Computed values

Ag2CuSn (space group #11); GGA-PBEsol; smallest interatomic separation 2.702 angstrom
NaAlSTe (space group #25), point defect Bi_{Te}, 1 in 8; GGA-PBEsol (remark: doubtful); calculated widest gap in the density of states around EF 0.217 eV
LiBaBi (space group #187), (11-20) face, 7.3 Å film; r2SCAN meta-GGA (remark: doubtful: it includes the strain energy of another functional's geometry); surface formation energy 0.69 J/m^2
MoReS2Te2 (space group Imm2), As substituting for Te (next to 2 Mo and 1 Re), 25% As; GGA-PBEsol; density of electronic states g(E) within roughly 0.4 eV on either side of the Fermi level 0.313 states/eV per atom
InGa2As3 (space group I-4m2), (100) surface, 10.4 Å film; RPBE (remark: doubtful: it includes the strain energy of another functional's geometry); surface formation energy 0.44 J/m^2
Ga3Al3As5Sb (space group P3m1), neutral As-on-Sb antisite, 48-atom cell, from the pure elements; PW91 (remark: doubtful: it includes the strain energy of another functional's geometry); E_form -0.76 eV
ScGaN2 (space group Pmmn); GGA-PBEsol; cell volume per atom 10.3 Å^3/atom
NbW2MoS8 (space group #187); DFT-LDA (remark: doubtful); density of electronic states g(E) within roughly 0.4 eV on either side of the Fermi level 0.187 states/eV per atom